When the reaction O-H* + Hf(NMe2)4 → O-Hf(NMe2)3* + HNMe2 (Hf(NMe2)4 = tetrakis(dimethylamido)hafnium) at a full inhibitor layer of FC6H4NH2 (bound by FC6H4NH2 + OH* → C6H5NF* + H2O; 3.3 per nm²) on a-HfO2 with a surface OH coverage of 6.7 per nm² (1.19 nm² cell) is calculated with r²SCAN+rVV10 (remark: not checked against measurements; a surface atom is drawn up, over an unknown barrier; one patch of a glass that a learned potential made; the inhibitors move aside, over an unknown barrier), the final-state energy with products adsorbed, relative to reactants at infinite separation is -0.57 eV and the ΔE, separated reactants → separated products is -0.43 eV. When the reaction Ru(tmm)(CO)3 → Ru(tmm)(CO)2* + CO* (Ru(tmm)(CO)3 = tricarbonyl(trimethylenemethane)ruthenium) at a full inhibitor layer of butanoic acid (bound by nPrCOOH → C4H7O2* + ½ H2; 5.6 per nm²), less one molecule per cell, on clean TiN(100) (1.78 nm² cell) is calculated with optB88-vdW//r²SCAN+rVV10 (remark: not checked against measurements; its electronic state is in doubt), the final-state energy with products adsorbed, relative to reactants at infinite separation is 0.42 eV.